DFT results

When the band of the symmetric Si-H stretch of SiH2 bonded to C and Si (one mode per cell) at the reacting site after the step SiH3CH3(g) → SiH2CH3* + H* (at an adatom and the nearest rest atom (bare Si and bare Si)) on clean Si(111)-2×2 with adatoms (1.5 nm² per periodic cell) is calculated with r²SCAN+rVV10 (remark: not checked against measurements; this method's intensities are noisy on Si and Ge, and weak ones by twofold or more; the product may have lower forms), the per-cell infrared absorption intensity for light polarized normal to the surface is 5.8 km/mol.

When the band of the antisymmetric deformation of CH3 bonded to Si (4 modes per cell) at the reacting site before the step O-H* + O-SiMe2(NMe2)* → (O)2SiMe2* + HNMe2 (earlier: SiMe2(NMe2)2 binds at O-H and loses NMe2 as HNMe2) on amorphous SiO2 with a surface OH density of 4.1 nm⁻² (1.5 nm² per periodic cell) is calculated with PBEsol (remark: not checked against measurements; one small patch, and a learned potential made the glass), the per-cell infrared absorption intensity for light polarized normal to the surface is 11 km/mol.